Calculated properties

[r2SCAN] orthorhombic Fe2Sn (space group Pnma): magnetization = 1.36 T, spin polarization of the density of states at the Fermi level = -56 %
[r²SCAN+rVV10] monoclinic C19H13ClO2 (space group P2_1): m*_DOS (electrons) = 11 m_e, NC (300 K) = 8.6e+20 cm⁻³, CB1–CB2 separation = 0.00 eV, hole effective mass = 5.8 m_e, DOS effective mass m*_DOS (holes) = 8.1 m_e, effective DOS Nv (T = 300 K) = 5.8e+20 cm⁻³
[r²SCAN + spin-orbit coupling] monoclinic CsS6Sb (space group P2_1/c): spin-orbit-induced spin splitting in the valence band = 0.00 meV, coefficient α of the SOC-induced valence-band spin splitting = 0.00 eV Å, conduction-band spin splitting = 0.00 meV, conduction-band spin-splitting coefficient α = 0.00 eV Å
[r2SCAN] rhombohedral ordered Hf0.5Zr0.5Mn2 (space group R3m) (remark: metallic, and in good metals electrons carry most of the heat): bulk modulus divided by modulus of rigidity = 0.82, longitudinal speed of sound = 4.70 km s⁻¹, vt = 3.20 km s⁻¹, mean sound velocity vm = 3.49 km s⁻¹, Debye temperature = 411 K, minimum lattice contribution to the thermal conductivity = 0.97 W m-1 K-1